First-principles data

Task: estimate the PBEsol result for Cd4MgSe5 (space group I-4) (remark: without LO-TO splitting).
Answer: top optical phonon 274 cm⁻¹

Task: estimate the SevenNet-l3i5 (machine-learned potential) result for Fe4CrV5 (space group P4/mmm) (remark: without LO-TO splitting).
Answer: top optical phonon 325 cm⁻¹

Task: estimate the PET-MAD-S 1.6 (machine-learned potential) result for TiBaSe3 (space group I4/mcm) (remark: without LO-TO splitting).
Answer: top optical phonon 250 cm⁻¹

Task: estimate the PBEsol result for ZnCN2 (space group R-3m) (remark: without LO-TO splitting).
Answer: top optical phonon 2073 cm⁻¹

Q: What does MACE-MPA-0 (machine-learned potential) give for Co2Zr2Y (space group I4/mmm) (remark: without LO-TO splitting)?
A: The top optical phonon is 215 cm⁻¹.

Task: estimate the rVV10 result for C4H12F4O2Se2Sn2 (space group P-1) (at 4 GPa) (remark: without LO-TO splitting).
Answer: top optical phonon 3128 cm⁻¹

Task: estimate the SevenNet-l3i5 (machine-learned potential) result for Fe2BC (space group P-6m2) (remark: without LO-TO splitting).
Answer: top optical phonon 732 cm⁻¹

Task: estimate the MACE-MPA-0 (machine-learned potential) result for Ga2AlCo2 (space group P-3m1) (remark: without LO-TO splitting).
Answer: top optical phonon 312 cm⁻¹

Task: estimate the PBEsol result for TcRb2CsO4 (space group I-4) (remark: without LO-TO splitting).
Answer: top optical phonon 785 cm⁻¹

Q: What does MACE-MPA-0 (machine-learned potential) give for TiBi2Cu2O4SeS (space group Cmcm) (remark: without LO-TO splitting)?
A: The top optical phonon is 610 cm⁻¹.

Q: What does PET-OMat-S (machine-learned potential) give for Li2HCl (space group R-3m) (+3% biaxial strain in the (0001) plane) (remark: without LO-TO splitting)?
A: The top optical phonon is 782 cm⁻¹.

Task: estimate the GAM result for MoNi3 (space group P63/mmc) (remark: without LO-TO splitting).
Answer: top optical phonon 274 cm⁻¹

Q: What does MACE-MPA-0 (machine-learned potential) give for Zn3Cu2SnO6 (space group P31m) (remark: without LO-TO splitting)?
A: The top optical phonon is 528 cm⁻¹.

Task: estimate the MACE-MPA-0 (machine-learned potential) result for Al4Cu2Fe (space group I4/mmm) (remark: without LO-TO splitting).
Answer: top optical phonon 327 cm⁻¹

Task: estimate the r²SCAN result for Eu2Zn2GeSn (space group P-6m2) (remark: doubtful: it relaxed to a cell whose proportions differ from the given one's by over 8%; without LO-TO splitting).
Answer: top optical phonon 226 cm⁻¹

Q: What does SevenNet-l3i5 (machine-learned potential) give for Zn5SeTe4 (space group I-4m2) (remark: without LO-TO splitting)?
A: The top optical phonon is 191 cm⁻¹.